| crystal | system | method | remark | spin population summed over all Ge atoms [electrons] | spin population summed over all Ru atoms [electrons] |
|---|---|---|---|---|---|
| α-Ge | Ru_{Ge} defect, q = -1, S = 1/2, nearly C_3v, lattice parameters fixed at experimental values | PBEsol on HSE06 geometries | sensitive to the k-mesh | 0.81 | 0.19 |